At the PET-OMAD-S+D3(BJ) (machine-learned potential) level, a 2D form of SnPtS3Se (space group Pm) (1 ML) shows a cleavage energy Ecl of 0.67 J/m². According to r²SCAN, the neutral Ge vacancy (V_Ge) (next to 4 Si) in SnGe5Si2 (space group P3m1) (32 atoms/cell) has a mean radial shift ⟨Δr⟩ of the defect's first neighbours (negative if inward) of -0.615 Å and a maximum displacement of a host atom from its unrelaxed position of 2.131 Å. According to PBEsol, the aluminum gallium fluoride AlGa2F9 (space group P-3m1) (remark: doubtful) has a hole effective mass mh* harmonically averaged over directions of 2.365 m0. According to SevenNet-l3i5+D3(BJ) (machine-learned potential), TiGe2O6 (space group C2) has an atomic volume of 15.1 A^3/atom. At the PBEsol level, a neutral Si vacancy (site 7 of 7) in W3MoGeSi7 (space group Cm) (36-atom cell) shows a mean radial shift ⟨Δr⟩ of the defect's first neighbours (negative if inward) of -0.029 Å and a maximum displacement of a host atom from its unrelaxed position of 0.144 Å. At the PBEsol level, the neutral Ga vacancy (V_Ga) (4-fold site) in gallium lutetium oxide GaLuO3 (space group Cm) (30 atoms/cell) (remark: doubtful) shows a calculated largest energy gap near the Fermi level of 2.511 eV. At the PBE+D3(BJ) level, a Pb dopant on a Ga site (Pb_Ga) in In3GaSe2S2 (space group P3m1) (-3% (0001) epitaxial strain, dopant fraction 1/4) shows a lattice constant a of 3.770 Å, a unit-cell edge length c of 16.60 Å, an average bond length at the dopant site (4 nearest neighbors) of 3.033 Å and an atomic volume change ΔΩ/Ω0 of 0.014 %. At the PBE level, the neutral O vacancy (V_O) in gamma-LiAlO2 (32 atoms/cell) shows a calculated largest energy gap near the Fermi level of 3.636 eV and a calculated occupied-unoccupied gap of 3.636 eV. At the AM05 level, intermetallic PtZn2 (space group Fm-3m) shows a density of electronic states g(E) within roughly 0.4 eV on either side of the Fermi level of 0.314 states/eV per atom. According to r²SCAN, Ga substituting for Ge in Cu2FeGeS4 (space group I-42m) (1 in 4) has a density of electronic states g(E) within roughly 0.4 eV on either side of the Fermi level of 0.192 states/eV per atom, a spin polarization near the Fermi level of -10.31 %, a net magnetic moment of the simulation cell (spin only) of 15.78 μ_B and a largest on-site spin moment of 3.336 μ_B. At the LDA level, a (001)-oriented rocksalt ZrN surface (slab thickness = 6.8 Å) (remark: doubtful: it includes the strain energy of another functional's geometry) shows a surface energy σ of 1.83 J/m². At the PET-OMat-S (machine-learned potential) level, a (11-20)-oriented AgBiAsI surface (space group R3m) (slab thickness = 10.4 Å) (remark: doubtful: the cells may differ in a second way, such as a distortion that only some of them made, so their differences needn't come from the stated change) shows a surface energy σ of 0.09 J/m². At the HSE06@PBE level, a (010)-oriented Pb6S5Se surface (space group C2/m) (slab thickness = 12.6 Å) shows an ionisation energy of 4.81 eV. According to LDA, Zn2CdMn3Te6 (space group P312) (remark: not the ground state) has a magnetic moment per atom of 1.09 μB/atom. At the PBE0@PBE level, a (11-20)-oriented In2PAs surface (space group P3m1) (slab thickness = 6.3 Å) shows a calculated lowest direct band-gap energy E_dir of 2.622 eV. According to PBE, BN (space group F-43m) has a lattice constant a of 3.626 Å, a crystal density of 3.459 g cm⁻³, a ⟨dNN⟩ of 1.570 Å and an avg. distance from B to its 4 NNs of 1.570 Å. Experimentally, BN (F-43m) has a = 3.615 Å (zincblende, 298 K) and a density of 3.48 g/cm³ (cubic, theoretical full density). At the PBE level, Mg6Se2STe3 (space group P-62m) (remark: doubtful) shows an average ε∞ of 7.653 and a directionally averaged long-wavelength refractive index of 2.766. According to PBEsol, a (11-20)-oriented LiNbO3-type MgSiO3 surface (slab thickness = 7.3 Å) has a surface energy σ of 1.28 J/m². At the HSE06@PBE level, MgCdS2O8 (space group Amm2) shows a calculated largest energy gap near the Fermi level of 5.783 eV and a calculated occupied-unoccupied gap of 5.783 eV. According to BLYP+D3(BJ), a 2D form of In2SeS (space group R3m) (1 ML) has a cleavage energy Ecl of 0.57 J/m². At the PBE level, the mercury zinc cadmium telluride Hg4ZnCdTe6 (space group C2) shows a crystal density of 7.441 g cm⁻³, a ⟨dNN⟩ of 2.726 Å, a lattice constant a of 21.68 Å, a unit-cell edge length c of 7.721 Å, an angle between the a and c axes of the conventional cell of 106.9 ° and an avg. distance from Zn to its 4 NNs of 2.714 Å. According to PBE+U, the (10-10) surface plane of cobalt fluoride CoF3 (space group R-3c) (slab thickness = 7.4 Å) (remark: not the ground state) has an electron affinity of 6.73 eV. At the PBE level, Ni2CuTe4 (space group Fd-3m) shows a density of electronic states g(E) within roughly 0.4 eV on either side of the Fermi level of 0.628 states/eV per atom. At the rVV10 level, MgSn2GeO4 (space group Pm) shows an atomic volume of 17.5 A^3/atom. At the MS2 level, Mn2CuAuIn8 (space group P422) (remark: not the ground state; doubtful: it includes the strain energy of another functional's geometry) shows a mixing enthalpy with respect to I422 MnCuIn4 and I422 MnAuIn4 of -3.158 meV per atom. According to r²SCAN, the neutral F vacancy (V_F) in inverse perovskite LiBaF3 (40 atoms/cell) has a net magnetic moment of the simulation cell (spin only) of 1 μ_B and a largest on-site spin moment of 0.026 μ_B. According to Stillinger-Weber (force field), Cd2Zn2Te3Se (space group Fmm2) has a B0 of 53 GPa. At the r²SCAN level, a neutral Zn interstitial in Ni3Zn2O8 (space group P63mc) (26-atom cell) shows a maximum displacement of a host atom from its unrelaxed position of 0.250 Å. According to r²SCAN, a (0001)-oriented intermetallic Re2Cr surface (space group P-3m1) (slab thickness = 19.7 Å) (remark: doubtful) has a density of electronic states g(E) within roughly 0.2 eV on either side of the Fermi level of 1.000 states/eV per atom. At the LDA level, the (10-10) surface plane of tin germanide SnGe (space group P63mc) (3.7-Å-thick slab passivated with hydrogen) shows an ionisation energy of 4.97 eV. At the GFN1-xTB (tight binding) level, Si4Ge3Sn (space group R3m) shows a calculated occupied-unoccupied gap of 0.000 eV. At the PBE level, the neutral Cu vacancy (V_Cu) in Mg3Cu2As2Te (space group P4/mmm) (relative to the pure elements, supercell of 32 atoms) (remark: doubtful: it includes the strain energy of another functional's geometry) shows an E_form of -0.44 eV.